DFT-PBE run on Ca4Sb2O in I4/mmm, on the lattice of Ca4As2O finished: average nearest-neighbour interatomic distance = 2.567 angstrom, average distance from the Sb site to its 9 nearest neighbors = 3.184 angstrom
DFT-PBEsol run on SnCdO3 in C2/m, on the lattice of ZnSnO3 finished: average nearest-neighbour interatomic distance = 2.032 angstrom, average distance from the Cd site to its 4 nearest neighbors = 2.144 angstrom
DFT-PBE run on Zn3SSeTe in P3m1, +1.5% biaxial strain in the (0001) plane, other dimensions held finished: average nearest-neighbour interatomic distance = 2.476 angstrom, minimum first-shell coordination distance d_min of Zn = 2.359 angstrom, maximum first-shell bond length around zinc = 2.676 angstrom
DFT-PBE run on ordered In1.5Al0.5O3 in R3, +1.5% shear strain between [11-20] and [0001] finished: average nearest-neighbour interatomic distance = 2.014 angstrom, minimum first-shell coordination distance d_min of In = 2.124 angstrom, maximum first-shell bond length around indium = 2.324 angstrom
DFT-r2SCAN run on AlBO3 in R-3c, on the lattice of GaBO3 finished: average nearest-neighbour interatomic distance = 1.515 angstrom, average distance from the Al site to its 6 nearest neighbors = 1.988 angstrom
PBE+D3(BJ) run on LiO8 in C2/m, +2% biaxial strain in the (001) plane, other dimensions held finished: average nearest-neighbour interatomic distance = 1.349 angstrom, minimum first-shell coordination distance d_min of O = 1.245 angstrom, maximum first-shell bond length around oxygen = 1.260 angstrom
DFT-PBEsol run on Pb7S4Se3 in R-3m, -3% uniaxial strain along [11-20], other dimensions held finished: average nearest-neighbour interatomic distance = 2.933 angstrom, minimum first-shell coordination distance d_min of S = 2.908 angstrom, maximum first-shell bond length around sulfur = 2.962 angstrom
DFT-PBE run on GdCo4B4 in P42/nmc, +2.4% uniaxial strain along [110], other dimensions held finished: average nearest-neighbour interatomic distance = 2.018 angstrom, minimum first-shell coordination distance d_min of Co = 2.061 angstrom, maximum first-shell bond length around cobalt = 2.137 angstrom
DFT-r2SCAN run on SnBaCs2Br2Cl4 in I4/mmm, on the lattice of Cs2PbSnBr2Cl4 finished: average nearest-neighbour interatomic distance = 3.017 angstrom, average distance from the Ba site to its 6 nearest neighbors = 2.941 angstrom
DFT-PBE run on NiV2S4 in C2/m, +2.25% shear strain between [100] and [010] finished: average nearest-neighbour interatomic distance = 2.320 angstrom, minimum first-shell coordination distance d_min of V = 2.300 angstrom, maximum first-shell bond length around vanadium = 2.861 angstrom
DFT (LDA) run on InTiN2 in P4/mmm, on the lattice of HfTiN2 finished: average nearest-neighbour interatomic distance = 2.167 angstrom, average distance from the In site to its 6 nearest neighbors = 2.172 angstrom
DFT-PBEsol run on CoMoTi in Ima2, +2.4% biaxial strain in the (100) plane, other dimensions held finished: average nearest-neighbour interatomic distance = 2.500 angstrom, minimum first-shell coordination distance d_min of Mo = 2.550 angstrom, maximum first-shell bond length around molybdenum = 3.196 angstrom
DFT-PBEsol run on InScO3 in C2/m, on the lattice of InGaO3 finished: average nearest-neighbour interatomic distance = 2.002 angstrom, average distance from the Sc site to its 6 nearest neighbors = 2.095 angstrom
DFT-PBEsol run on NiPtFeMn in Pmmm, +3% biaxial strain in the (010) plane, other dimensions held (remark: not the ground state) finished: average nearest-neighbour interatomic distance = 2.600 angstrom, minimum first-shell coordination distance d_min of Pt = 2.600 angstrom, maximum first-shell bond length around platinum = 2.657 angstrom
DFT-PBE run on VNbC2 in P-6m2, -4.5% biaxial strain in the (0001) plane, other dimensions held finished: average nearest-neighbour interatomic distance = 2.111 angstrom, minimum first-shell coordination distance d_min of V = 2.081 angstrom, maximum first-shell bond length around vanadium = 2.081 angstrom
DFT-PBEsol run on CaH12O6I2 in P321, on the lattice of CaH12O6Br2 finished: average nearest-neighbour interatomic distance = 1.197 angstrom, average distance from the I site to its 6 nearest neighbors = 2.405 angstrom
DFT-r2SCAN run on CdPbSTe in R3m, on the lattice of CdSnSTe finished: average nearest-neighbour interatomic distance = 2.891 angstrom, average distance from the Pb site to its 6 nearest neighbors = 3.080 angstrom
DFT-PBEsol run on Na2Be2O3 in P21/c, +3.38% shear strain between [001] and [010] finished: average nearest-neighbour interatomic distance = 1.799 angstrom, minimum first-shell coordination distance d_min of Na = 2.182 angstrom, maximum first-shell bond length around sodium = 2.319 angstrom
DFT-PBEsol run on ordered Sn0.5Ge0.5Se, two-dimensional structure, +2% biaxial strain in its plane finished: average nearest-neighbour interatomic distance = 2.594 angstrom, out-of-plane distance between the outermost atoms = 2.656 angstrom, minimum first-shell coordination distance d_min of Se = 2.513 angstrom, maximum first-shell bond length around selenium = 3.142 angstrom
DFT-PBEsol run on SnZrSe2Te2, two-dimensional structure, -3% biaxial strain in its plane finished: average nearest-neighbour interatomic distance = 2.720 angstrom, out-of-plane distance between the outermost atoms = 3.546 angstrom, minimum first-shell coordination distance d_min of Sn = 2.724 angstrom, maximum first-shell bond length around tin = 2.933 angstrom
DFT-PBE run on TaC2 in P6/mmm, on the lattice of TaB2 finished: average nearest-neighbour interatomic distance = 2.008 angstrom, average distance from the C site to its 3 nearest neighbors = 1.791 angstrom
DFT-PBEsol run on LaLuTe6, two-dimensional structure, +2.4% biaxial strain in its plane finished: average nearest-neighbour interatomic distance = 3.145 angstrom, out-of-plane distance between the outermost atoms = 8.997 angstrom, minimum first-shell coordination distance d_min of Te = 3.103 angstrom, maximum first-shell bond length around tellurium = 3.357 angstrom
DFT-PBEsol run on Ni3Pd3FeMn in P-4m2, +1% biaxial strain in the (001) plane, other dimensions held finished: average nearest-neighbour interatomic distance = 2.562 angstrom, minimum first-shell coordination distance d_min of Mn = 2.627 angstrom, maximum first-shell bond length around manganese = 2.715 angstrom
DFT-PBE run on CrPbO3 in Pm-3m, on the lattice of PbVO3 finished: average nearest-neighbour interatomic distance = 2.115 angstrom, average distance from the Cr site to its 6 nearest neighbors = 1.954 angstrom
DFT-r2SCAN run on PtVSi in F-43m, on the lattice of VCoSi finished: average nearest-neighbour interatomic distance = 2.330 angstrom, average distance from the Pt site to its 8 nearest neighbors = 2.330 angstrom
DFT-PBEsol run on AlZnPS in R3m, on the lattice of ZnGaPS finished: average nearest-neighbour interatomic distance = 2.314 angstrom, average distance from the Al site to its 4 nearest neighbors = 2.328 angstrom
PBE+D3(BJ) run on MoHfSe4 in P2/m, on the lattice of HfVSe4 finished: average nearest-neighbour interatomic distance = 2.589 angstrom, average distance from the Mo site to its 6 nearest neighbors = 2.578 angstrom
DFT-r2SCAN run on LaCa2CP in P4mm, +1.5% biaxial strain in the (001) plane, other dimensions held finished: average nearest-neighbour interatomic distance = 2.503 angstrom, minimum first-shell coordination distance d_min of La = 2.254 angstrom, maximum first-shell bond length around lanthanum = 2.254 angstrom
DFT-PBE run on rock-salt ScN, +3% biaxial strain in the (001) plane, other dimensions held finished: average nearest-neighbour interatomic distance = 2.255 angstrom, minimum first-shell coordination distance d_min of N = 2.255 angstrom, maximum first-shell bond length around nitrogen = 2.323 angstrom
DFT (LDA) run on In4TeSe2S in Fmm2, -4.5% biaxial strain in the (001) plane, other dimensions held finished: average nearest-neighbour interatomic distance = 2.709 angstrom, minimum first-shell coordination distance d_min of Te = 2.769 angstrom, maximum first-shell bond length around tellurium = 2.769 angstrom
DFT-PBE run on GaAgSSe, two-dimensional structure finished: average nearest-neighbour interatomic distance = 2.473 angstrom, out-of-plane distance between the outermost atoms = 4.761 angstrom, unit-cell parameter a = 3.827 angstrom, average distance from the Ag site to its 4 nearest neighbors = 2.518 angstrom
PBE+D3(BJ) run on PbMgCl2Br2 in Cm, on the lattice of MgCdCl2Br2 finished: average nearest-neighbour interatomic distance = 2.608 angstrom, average distance from the Pb site to its 6 nearest neighbors = 2.882 angstrom